a learned potential, on a structure that the potential relaxed and DFT didn't run on Pd6MgCaGe (R3m, rhombohedral) finished: equilibrium volume V_0 from ML force field relaxation only (no DFT relaxation) = 17.06 A^3/atom, MLIP formation energy (MLIP-relaxed structure, no DFT relaxation) = -0.572 eV/atom, energy relative to competing phases from a machine-learning potential, on a geometry optimized with the potential but not with DFT = 98 meV per atom
a learned potential, on a structure that the potential relaxed and DFT didn't run on InY2As (P6_3/mmc, hexagonal) finished: equilibrium volume V_0 from ML force field relaxation only (no DFT relaxation) = 26.93 A^3/atom, MLIP formation energy (MLIP-relaxed structure, no DFT relaxation) = -1.069 eV/atom, energy relative to competing phases from a machine-learning potential, on a geometry optimized with the potential but not with DFT = 114 meV per atom
a learned potential, on a structure that the potential relaxed and DFT didn't run on FeBiPbS4 (Imm2, orthorhombic) finished: equilibrium volume V_0 from ML force field relaxation only (no DFT relaxation) = 23.35 A^3/atom, MLIP formation energy (MLIP-relaxed structure, no DFT relaxation) = -0.341 eV/atom, energy relative to competing phases from a machine-learning potential, on a geometry optimized with the potential but not with DFT = 136 meV per atom
a learned potential, on a structure that the potential relaxed and DFT didn't run on BiNiReO6 (P-1) finished: equilibrium volume V_0 from ML force field relaxation only (no DFT relaxation) = 14.76 A^3/atom, MLIP formation energy (MLIP-relaxed structure, no DFT relaxation) = -1.393 eV/atom, energy relative to competing phases from a machine-learning potential, on a geometry optimized with the potential but not with DFT = 49 meV per atom
a learned potential, on a structure that the potential relaxed and DFT didn't run on NiCoMg2Si2 (Ama2, orthorhombic) finished: equilibrium volume V_0 from ML force field relaxation only (no DFT relaxation) = 13.36 A^3/atom, MLIP formation energy (MLIP-relaxed structure, no DFT relaxation) = -0.365 eV/atom, energy relative to competing phases from a machine-learning potential, on a geometry optimized with the potential but not with DFT = 45 meV per atom
a learned potential, on a structure that the potential relaxed and DFT didn't run on Pt2Y3Ge5 (Imm2, orthorhombic) finished: equilibrium volume V_0 from ML force field relaxation only (no DFT relaxation) = 20.11 A^3/atom, MLIP formation energy (MLIP-relaxed structure, no DFT relaxation) = -0.852 eV/atom, energy relative to competing phases from a machine-learning potential, on a geometry optimized with the potential but not with DFT = 87 meV per atom
a learned potential, on a structure that the potential relaxed and DFT didn't run on Ti4Ca3F22 (P1, triclinic) finished: equilibrium volume V_0 from ML force field relaxation only (no DFT relaxation) = 16.09 A^3/atom, MLIP formation energy (MLIP-relaxed structure, no DFT relaxation) = -3.697 eV/atom, energy relative to competing phases from a machine-learning potential, on a geometry optimized with the potential but not with DFT = 58 meV per atom
a learned potential, on a structure that the potential relaxed and DFT didn't run on PtLiF4 (P-1, triclinic) finished: equilibrium volume V_0 from ML force field relaxation only (no DFT relaxation) = 11.45 A^3/atom, MLIP formation energy (MLIP-relaxed structure, no DFT relaxation) = -1.861 eV/atom, energy relative to competing phases from a machine-learning potential, on a geometry optimized with the potential but not with DFT = 118 meV per atom
a learned potential, on a structure that the potential relaxed and DFT didn't run on BeMn3Ta3Si2 (P-62m, hexagonal) finished: equilibrium volume V_0 from ML force field relaxation only (no DFT relaxation) = 13.06 A^3/atom, MLIP formation energy (MLIP-relaxed structure, no DFT relaxation) = -0.421 eV/atom, energy relative to competing phases from a machine-learning potential, on a geometry optimized with the potential but not with DFT = 42 meV per atom
a learned potential, on a structure that the potential relaxed and DFT didn't run on AuPd2Ni (P4/nmm, tetragonal) finished: equilibrium volume V_0 from ML force field relaxation only (no DFT relaxation) = 14.34 A^3/atom, MLIP formation energy (MLIP-relaxed structure, no DFT relaxation) = -0.004 eV/atom, energy relative to competing phases from a machine-learning potential, on a geometry optimized with the potential but not with DFT = 62 meV per atom
a learned potential, on a structure that the potential relaxed and DFT didn't run on BeLiSi (Fmmm, orthorhombic) finished: equilibrium volume V_0 from ML force field relaxation only (no DFT relaxation) = 12.15 A^3/atom, MLIP formation energy (MLIP-relaxed structure, no DFT relaxation) = -0.035 eV/atom, energy relative to competing phases from a machine-learning potential, on a geometry optimized with the potential but not with DFT = 112 meV per atom
a learned potential, on a structure that the potential relaxed and DFT didn't run on TiRhLiO4 (Pmc2_1, orthorhombic) finished: equilibrium volume V_0 from ML force field relaxation only (no DFT relaxation) = 10.14 A^3/atom, MLIP formation energy (MLIP-relaxed structure, no DFT relaxation) = -2.224 eV/atom, energy relative to competing phases from a machine-learning potential, on a geometry optimized with the potential but not with DFT = 37 meV per atom